{"compound": "gas-phase DEA reaction RuF2 + e⁻ → RuF⁻ + F", "method": "B2GP-PLYP-D3(BJ)//ωB97X-D3(BJ)", "remark": "not checked against measurements", "reaction threshold energy from thermochemistry at 0 K [eV]": 3.86}
{"compound": "the reaction CHCHC* → CCHC* + H* on Si/Ti-terminated C54-TiSi2(131) (axes a < b < c)", "method": "harmonic transition-state theory on RPBE//rev-vdW-DF2", "log10(kf/s⁻¹) at 200 °C": 3.5, "log10(kf/s⁻¹) at 300 °C": 5.2, "log10(kf/s⁻¹) at 400 °C": 6.4, "log10 of the reverse rate coefficient in s⁻¹ per surface site at 300 °C, for unit coverages of the reacting species": 7.4}
{"compound": "SO2 adsorbed on bare Cu(111)", "system": "coverage 1.14 per nm², intact", "method": "vdW-DF2", "d_min(S_ads-Cu_surf) [Å]": 2.46}
{"compound": "wurtzite GaN with Lu on 16.7% of the cation sites", "system": "(0001) film at 0% biaxial strain, one quasi-random Ga40Lu8N48 cell", "method": "r2SCAN+rVV10", "remark": "not checked against measurements", "piezoelectrically stiffened longitudinal sound velocity along the c axis [km s⁻¹]": 6.69}
{"compound": "gas-phase reaction AlCl2(OEt) → AlCl(OEt) + Cl", "method": "a collision-limit estimate on PBE0-D3(BJ)", "remark": "not checked against measurements", "upper bound on log10(k∞/s⁻¹) at 200 °C": -35.6, "upper bound on log10(k∞/s⁻¹) at 300 °C": -26.4, "upper bound on log10(k∞/s⁻¹) at 400 °C": -20.0}
{"compound": "amorphous organosilicate dielectric (SiCOH) with a CH2 bridge fraction of 0.25 (model composition Si32C16O48H32)", "system": "reaction Si-C + H2O → Si-OH + H-C of one molecule with one Si-C bond, at one 1.87 Å bond picked for a low product, with the attacked Si bonded to 2 O and 2 C, and the leaving C to 2 H and 2 Si at angles of 107°, 111° and 116° to the bond, with the molecule beside it, before it reacts", "method": "r2SCAN+rVV10", "remark": "the glass is a bond-switching model", "Bader charge on the attacked Si atom [e]": 3.03, "net Bader charge on the departing C [e]": -1.46, "atoms-in-molecules (AIM) net charge of the molecule's oxygen [e]": -1.24, "atoms-in-molecules (AIM) net charge of the transferred hydrogen [e]": 0.61}
{"compound": "interstitial H in a heterostructure of amorphous SiO2 between TiN(001) electrodes carrying 1.7 extra O per square nanometre", "system": "3.2 Å inside the electrode from interface 1, 8.6×10¹³ per cm²", "method": "r2SCAN", "remark": "one site in one model; only its sign was checked against measurements", "shift in electron barrier height (positive if the EWF increases) [eV]": 0.00}
{"compound": "Ir", "space_group": "Fm-3m", "system": "La migration by the vacancy mechanism, on Ir's site, paired with a vacancy of Ir", "method": "r2SCAN", "remark": "not checked against measurements; may not be converged with the cell's size", "solute–vacancy binding energy (positive = attractive) [eV]": 1.25}
{"compound": "ZnO", "space_group": "P63mc", "system": "wurtzite structure, in tension along [10-10], other stresses relaxed", "method": "r2SCAN", "lateral strain normal to both the tensile axis and [-12-10] at 13.8% elongation [%]": -6.9, "lateral strain normal to both the tensile axis and [-12-10] at 14.5% elongation [%]": -8.0, "lateral strain normal to both the tensile axis and [-12-10] at 15% elongation [%]": -9.4}
{"compound": "the gas-phase reaction SnH3(NMe2) → SnH3 + NMe2", "method": "ωB97M-V//PBE0-D3(BJ)", "remark": "not checked against measurements", "BDE at 298 K [kJ/mol]": 248.3, "G(products) − G(reactants) at 298 K and 1 bar [kJ/mol]": 198, "G(products) − G(reactants) at 500 K and 1 bar [kJ/mol]": 164, "G(products) − G(reactants) at 700 K and 1 bar [kJ/mol]": 131}
{"compound": "Si(001)–Si2N2O interface", "system": "Si atom (bonded to 4 Si at 2.30 to 2.53 Å; 1.3 Å into the Si from the interface) in a stack", "method": "PBEsol ΔSCF on HSE06 geometries", "remark": "atoms' shifts narrowly missed their lab check; one small model of the interface; the frozen core made Si's shifts 12% too large in test molecules", "core-level shift (CLS) of Si 2p from its mean binding energy at interior sites of the silicon layer [eV]": -0.17, "initial-state ΔBE(Si 2p) vs. mean line in the Si interior [eV]": -0.17, "Si 2p final-state shift vs. the mean BE inside the Si layer [eV]": 0.00}
{"compound": "oxidative addition RhCl(PF3)2(g) + SiH2Cl2(g) → Rh(SiH2Cl)Cl2(PF3)2(g)", "method": "transition-state theory with Eckart tunneling on ωB97M-V//ωB97X-D3(BJ)", "remark": "this method missed its lab check on rates; overstated, as the saddle lies below the reactants; may be far slower at low pressure", "log10 of the fraction of collisions leading to reaction at 100 °C (high-pressure limit)": -1.6, "log10 of the fraction of collisions leading to reaction at 200 °C (high-pressure limit)": -2.6, "log10 of the fraction of collisions leading to reaction at 300 °C (high-pressure limit)": -3.3, "log10 of the fraction of collisions leading to reaction at 400 °C (high-pressure limit)": -3.7}
{"compound": "OH-terminated amorphous SiO2 (4.1 OH nm⁻²)", "system": "inhibitor layer of pivalic acid (bound by tBuCOOH + OH* → C5H9O2* + H2O), 1.45 nm² cell", "method": "HSE06-D3(BJ)//r2SCAN+rVV10", "remark": "r2SCAN+rVV10 missed its lab check on layers' densities and losses; one patch of a glass that a learned potential made; the slab has a lower form", "areal density at saturation (limit: no sites left, or further molecules bound more than 0.7 eV less strongly than the first) [molecules per nm²]": 2.8}
{"compound": "RhCl3* + Al* → RhCl2* + AlCl* step on the (111) surface of Rh", "method": "harmonic transition-state theory on rev-vdW-DF2", "remark": "this method missed its lab check on barriers; a lower minimum than the products' lies just after the saddle; no saddle, as the path falls straight to the products", "log10 of the reverse rate coefficient in s⁻¹ per surface site at 300 °C, for unit coverages of the reacting species": 5.1}
{"compound": "a vacancy of Ga in free-standing monolayer GaSe", "method": "rev-vdW-DF2", "remark": "not checked against measurements", "neutral-state formation energy with the Ga chemical potential set to elemental solid Ga [eV]": 2.62, "E_f (q = 0, Ga-rich) [eV]": 2.62, "E_f (q = 0, Se-rich) [eV]": 1.56}
{"compound": "Ru2Si", "space_group": "Pnma", "system": "Cl on Si's site", "method": "RPBE", "remark": "not checked against measurements", "formation energy relative to the most stable Cl site in the extreme Ru-rich limit, where a native defect has zero formation energy [eV]": 0.00, "formation energy relative to the most stable Cl site in the extreme Si-rich limit, where a native defect has zero formation energy [eV]": 1.34, "formation energy above that of the most favorable Cl site, for chemical potentials at the middle of their allowed range [eV]": 0.36}
{"compound": "hexagonal Si", "space_group": "P63/mmc, hexagonal", "system": "Si-site S substitution at the I3 (T2) fault lying in the (0001) plane, charge 0", "method": "r2SCAN (VASP)", "remark": "not checked against measurements", "segregation energy at the site closest to the fault plane (negative = bound) [eV]": 0.107, "ΔE_seg (most favorable site near the fault, negative = segregation favored) [eV]": -0.015, "change in fault energy per 1% of sites, estimated for a dilute random solid solution [mJ/m²]": 7.1}
{"compound": "substrate-free HfO2 film with a thickness of 8 cation layers, cut parallel to the (110) plane of the polar Pca21 crystal", "system": "polar axis c, with 3 × (O replaced by NH) on each face per 36 Å² cell", "method": "r2SCAN+rVV10", "remark": "not checked against measurements", "average nearest-neighbour bond length in cation plane 1 counted inwards from the surface (mean of upper and lower faces) [Å]": 2.090, "average nearest-neighbour bond length in cation plane 2 counted inwards from the surface (mean of upper and lower faces) [Å]": 2.115, "average nearest-neighbour bond length in cation plane 3 counted inwards from the surface (mean of upper and lower faces) [Å]": 2.141, "average nearest-neighbour bond length in cation plane 4 counted inwards from the surface (mean of upper and lower faces) [Å]": 2.125}
{"compound": "uptake of dissolved H2O2 by the aqueous [VO(O2)(H2O)4]⁺ cation to form [VO(H2O2)(O2)(H2O)3]⁺ with loss of one H2O", "system": "ligand, in any protonation state: peroxide", "method": "PBE0-D3(BJ)/SMD//B3LYP-D4 with no outer waters", "remark": "not checked against measurements, and ωB97M-V/SMD's mean absolute error on binding constants is 8.1 log units", "logarithmic equilibrium constant log K at 25 °C": -4.6}
{"compound": "gaseous Ta(NtBu)(NEtMe)⁻", "system": "doublet, anion of: (tert-butylimido)(ethylmethylamido)tantalum", "method": "ωB97X-D3(BJ)", "Hirshfeld partial charge on tantalum [e]": -0.06, "Hirshfeld charge on the NtBu ligand [e]": -0.57, "Hirshfeld fragment charge q(NEtMe) [e]": -0.36, "Hirshfeld Nα − Nβ for the Ta atom": 0.99, "Hirshfeld ρ_spin(NtBu)": -0.01, "ethylmethylamido Hirshfeld spin population": 0.03}
{"compound": "amorphous InGaZnO4 (cooled at 270 K/ps)", "system": "O atom (neighbours Ga at 1.87 Å (which has 4 O), Zn at 2.04 Å (3 O), Zn at 2.06 Å (4 O), In at 2.18 Å (6 O); 2.69 Å from the defect) at interstitial H (charge -1; as H on metal; nearest metals Zn at 1.6 Å, Zn at 2.0 Å, In at 2.7 Å, Ga at 2.8 Å and Zn at 3.1 Å)", "method": "LAK on r2SCAN geometries", "remark": "such values missed their lab check; a learned potential made the glass; usually not the lowest form at this charge; includes a lasting rearrangement of the glass", "¹⁷O quadrupolar coupling constant C_Q [MHz]": 3.24, "electric-field-gradient (EFG) asymmetry η": 0.55}
{"compound": "gas-phase oxygen atom transfer reaction Co(CO)2(NO) + N2O → CoO(CO)2(NO) + N2", "method": "ωB97X-D3(BJ)", "remark": "spin-contaminated", "q_Hirshfeld(Co) in the first reactant [e]": 0.10}
{"compound": "bare Mo(110)", "system": "reaction [C4H10O3P]* + Mo(PhEt)2 → [C4H10O3P]Mo(PhEt)* + PhEt (Mo(PhEt)2 = bis(ethylbenzene)molybdenum) at a full inhibitor layer of butylphosphonic acid (bound by BuPO3H2 → PC4H10O3* + ½ H2; 5.9 per nm²), less one molecule per cell,, 1.54 nm² cell, gas at 10 Pa", "method": "transition-state theory on optB88-vdW//r2SCAN+rVV10", "remark": "not checked against measurements; from a constrained structure, not a true saddle; its electronic state is in doubt; the final products' energy is unknown; the reference layer relaxed to a lower form; with estimated vibrations", "log10 of the site-normalised net rate (s⁻¹) at 150 °C, parallel reactions not considered": -53.6, "log10 of the site-normalised net rate (s⁻¹) at 250 °C, parallel reactions not considered": -43.8, "log10 of the site-normalised net rate (s⁻¹) at 350 °C, parallel reactions not considered": -37.1}
{"compound": "tetragonal OSn", "system": "hydrogen atom occupying an oxygen lattice site (H_O)", "method": "DD-RSH-CAM", "remark": "a further charge may be stable; this method missed its lab check", "q_max (stable charge states) [e]": 1, "lowest charge state that is stable [e]": 0.00}
{"compound": "amorphous In-Ga-Zn-O (In:Ga:Zn = 3:1:2)", "system": "O atom (bonded to 2 Ga and 1 Zn at 1.83 to 1.94 Å) (the higher in coupling of 2 such), defect-free, quenched sample 4", "method": "HSE06 on r2SCAN geometries", "remark": "such values missed their lab check; a learned potential made the glass", "¹⁷O quadrupolar coupling constant C_Q [MHz]": 5.83}
{"compound": "neutral Ge atom interacting with a neutral Os atom in vacuum", "system": "lowest electronic state found, classical scattering by the repulsive part of the potential, by centre-of-mass energy", "method": "scalar-relativistic Hartree-Fock", "remark": "not checked against measurements", "transport cross section at 100 eV [Å²]": 4.70, "transport cross section at 300 eV [Å²]": 3.00, "transport cross section at 1000 eV [Å²]": 1.69, "transport cross section at 3000 eV [Å²]": 0.952}
{"compound": "B2 OsSi", "system": "(110) top surface, current in that plane and perpendicular to [001], single crystal with fully diffuse surfaces", "method": "r2SCAN + a Boltzmann size-effect model", "remark": "not checked against measurements; its bulk resistivity comes from a calculation that missed its lab check", "ρ(295 K) of a square wire, w = h = 5 nm [μΩ cm]": 39.2, "ρ(295 K) of a square wire, w = h = 10 nm [μΩ cm]": 22.3, "ρ(295 K) of a square wire, w = h = 20 nm [μΩ cm]": 13.6}
{"compound": "zinc-blende GaAs", "space_group": "F-43m", "system": "vacancy of Ga, charge 0, spin 3/2, about C3v symmetry, nucleus: As with 3 Ga at 2.45 to 2.46 Å, 3.85 Å from the atom with the most spin, mean of 3 alike", "method": "HSE06", "remark": "the isotropic part lacks core polarization; in a test radical the isotropic part was over 25% off the all-electron value", "⁷⁵As isotropic hyperfine coupling constant a_iso [MHz]": 136, "axial hyperfine interaction parameter b for ⁷⁵As (where A∥ = a + 2b) [MHz]": 44.3}
{"compound": "Al(CH3CH(CH2)CH3)F* → AlF* + CH3CH(CH2)CH3* on the Al/Ni-terminated NiAl(110) surface", "method": "r2SCAN+rVV10//rev-vdW-DF2", "remark": "this method puts whole depositions too far uphill", "energy change of the surface reaction, each species adsorbed on its own [eV]": 0.71}
{"compound": "orthorhombic N2OSi2", "space_group": "Cmc21, orthorhombic", "system": "silicon monovacancy (V_Si), charge +1, spin 1/2, about C1 symmetry, nucleus: N with 3 Si at 1.72 Å, 2.77 Å from the atom with the most spin", "method": "HSE06", "remark": "the state is in doubt", "isotropic ¹⁴N hfcc [MHz]": -0.13, "¹⁴N anisotropic hyperfine constant b (A∥ = a + 2b) [MHz]": 0.75, "¹⁴N nuclear quadrupole coupling constant [MHz]": -2.03, "EFG asymmetry (Vxx − Vyy)/Vzz": 0.02, "Voronoi spin population of the atom [electrons]": 0.011, "p-orbital spin population in the atom's PAW sphere [electrons]": 0.009}
{"compound": "lone In ad-atom directly on InAs(110), with no layer in between", "method": "transition-state theory on rev-vdW-DF2 with r2SCAN+rVV10's prefactor", "remark": "the same calculation in r2SCAN+rVV10 missed its lab check on barriers", "k_hop,2 per path, second-easiest direction (T = 25 °C) [s⁻¹]": 3300, "k_hop,2 per path, second-easiest direction (T = 100 °C) [s⁻¹]": 180000, "k_hop,2 per path, second-easiest direction (T = 250 °C) [s⁻¹]": 1.8e+07, "k_hop,2 per path, second-easiest direction (T = 400 °C) [s⁻¹]": 2.2e+08}
{"compound": "wurtzite AlN", "system": "indium atom occupying an aluminum lattice site (In_Al), in its lowest form at each charge", "method": "HSE06", "remark": "not checked against measurements", "Ω_rel at q = 0 [Å3]": 8.8, "dE_f/dε for biaxial strain in the (001) plane, tension positive, q = 0 [meV/%]": -163, "formation energy change per unit tensile strain under [100] uniaxial stress, defect charge 0 [meV/%]": -58}